{"formula": "CH3CH(CH3)NCHCHNC(CH2)CH3* on the Ni-terminated δ-Ni2Si(100) surface (axes b < a < c)", "xc": "r2SCAN+rVV10//rev-vdW-DF2", "remark": "the same calculation in rev-vdW-DF2 missed its lab check", "E_ads (negative if bound) [eV]": -3.56, "formation energy relative to CH4(g), NH3(g) and H2(g) [eV]": 7.32}